{"compound": "Tl3Al2GaSe5Te", "space_group": "Cm, #8", "method": "r²SCAN+D3(BJ)", "mean interatomic distance between gallium and its 4 nearest neighbouring atoms [angstrom]": 2.576, "mean interatomic distance between aluminum and its 4 nearest neighbouring atoms [angstrom]": 2.474}